DFT results

MgRuS2 in P-3m1, No. 164, (10-12) surface plane by DFT (r2SCAN) -> surface formation energy 0.94 J/m^2
Ca2ThMoO4(PO4)2 in I41/amd, (100) surface by DFT (r2SCAN) -> surface formation energy 0.56 J/m^2
WNiBe in Imma, No. 74, (031) surface plane, no spin by DFT (r2SCAN) -> surface formation energy 3.32 J/m^2
BaGeN2 in I-42d, (110) surface by r2SCAN+rVV10 -> surface formation energy 1.12 J/m^2
V2ReN3 in P-6m2, No. 187, (20-21) surface plane by DFT (r2SCAN) -> surface formation energy 1.71 J/m^2
AgCuAuTaTe4 in P-42m, No. 111, (100) surface plane by r2SCAN+rVV10 -> surface formation energy 0.45 J/m^2
Zr2O3 in P-4m2, No. 115, (100) surface plane by DFT (PBEsol) -> surface formation energy 1.80 J/m^2
Ta2NiRu in Cmcm, No. 63, (110) surface plane by DFT (r2SCAN) -> surface formation energy 2.53 J/m^2
WSi in Pnma, No. 62, (010) surface plane by DFT (r2SCAN) -> surface formation energy 2.60 J/m^2
Pb6YTe7 in R-3, (3-1-21) surface by r2SCAN+rVV10 -> surface formation energy 0.36 J/m^2
CoAlGe in Pnma, No. 62, (010) surface plane, no spin by DFT (r2SCAN) -> surface formation energy 1.49 J/m^2
MoO3 in I-42d, No. 122, (110) surface plane by DFT (r2SCAN) -> surface formation energy 0.42 J/m^2
Zr5W3Re4Si6 in Amm2, No. 38, (102) surface plane by DFT (r2SCAN) -> surface formation energy 2.79 J/m^2
SrB2C2 in I4/mcm, No. 140, (103) surface plane by DFT (r2SCAN) -> surface formation energy 1.38 J/m^2
ScSeS in Pnma, No. 62, (001) surface plane by r2SCAN+rVV10 -> surface formation energy 0.16 J/m^2
LiAg2SbS4 in I-4, No. 82, (101) surface plane by r2SCAN+rVV10 (remark: may be polar) -> surface formation energy 0.58 J/m^2